First-principles data

With DFT (PBEsol), we obtain for CsPbTlCl6 in No. 149 a theoretical electronic band gap of 2.0 eV. With DFT (r2SCAN), we obtain for Rb3K3TeS2Se3 in No. 146 (under uniaxial strain of +1.5% in the [1-100] direction, other dimensions fixed) (remark: without LO-TO splitting) a highest phonon wavenumber at q = 0 (without LO–TO splitting) of 359 cm-1. With rSCAN, we obtain for MoPd4 in R-3m (+1.5% biaxial strain in the (0001) plane, other dimensions held) a density of states within about 0.2 eV of the Fermi energy of 1.297 states/eV per atom. With DFT (r2SCAN), we obtain for Co3Al2Ge2 in No. 71 (biaxially strained by -0.5% in the (100) plane) a distance from aluminum to the furthest atom in its first coordination sphere of 2.975 Å and a strain component in the direction normal to (100) of 0.360 %. Calculations on In3Sc2Os in P4/mmm with r2SCAN+SOC yield a V/N of 22 Å³/atom. Calculations on Nb4InGaC2 in No. 187 with MACE-MPA-0 (machine-learned potential) yield a softest optical mode frequency at q = 0 (negative if unstable) of 68.48 cm-1. Calculations on Ga2SSeTe in No. 8 with DFT (PBEsol) yield a bulk modulus K of 30 GPa. With MS2, we obtain for MoAu2 in No. 227 a density of states within about 0.2 eV of the Fermi energy of 1.112 states/eV per atom. With DFT (r2SCAN), we obtain for Sc4PSe3 in No. 221 (biaxially strained by -2% in the (111) plane) a softest optical mode frequency at q = 0 (negative if unstable) of 81.68 cm-1. With DFT (r2SCAN), we obtain for TiRuW2N4 in No. 38 a V/N of 10 Å³/atom. With PET-OMat-S (machine-learned potential), we obtain for Ag3Al5 in No. 187 (remark: without LO-TO splitting) a highest phonon wavenumber at q = 0 (without LO–TO splitting) of 309 cm-1. Calculations on L12 PtNi3 in No. 221 (biaxially strained by +1.5% in the (001) plane) with r2SCAN+rVV10 yield a V/N of 12 Å³/atom. Calculations on LiAgPbF6 in No. 149 with AM05 yield a theoretical electronic band gap of 0.3 eV. Calculations on Li2AgPSe2S2 in No. 42 with DFT (r2SCAN) yield a static relative permittivity of 8. Calculations on Nb3VC2N2 in No. 25 with PET-OMat-S (machine-learned potential) yield an E_form of -0.7 eV per atom. With hybrid DFT (HSE06), we obtain for HgMn4S2Te3 in No. 160 (remark: not the ground state) a net magnetization of 2.0 μ_B/atom.